Simulation summary

Task: estimate the SevenNet-0 (machine-learned potential) result for La2ScAlO6 [R-3] (remark: without LO-TO splitting).
Answer: highest-frequency Γ mode without LO–TO splitting 686 cm^-1

Q: What does PBEsol give for tetragonal Sr2ZnN2 [I4/mmm] (+2% biaxial strain in the (001) plane, other dimensions held) (remark: without LO-TO splitting)?
A: The highest-frequency Γ mode without LO–TO splitting is 659 cm^-1.

Q: What does LDA give for tetragonal BaCdPF [P4/nmm] (remark: without LO-TO splitting)?
A: The highest-frequency Γ mode without LO–TO splitting is 300 cm^-1.

Q: What does SevenNet-0 (machine-learned potential) give for rhombohedral ScInO3 [R-3c] (remark: without LO-TO splitting)?
A: The highest-frequency Γ mode without LO–TO splitting is 599 cm^-1.